First-principles data

r2SCAN gives MgCdZn2Se4 (I-42m) an ε_∞ (r2SCAN) of 5.78. r2SCAN predicts that Y2Rh9B6 (P6/mmm) has a r2SCAN square-wire resistivity ρ (w = 8 nm, T = 300 K) of 27.6 μΩ cm.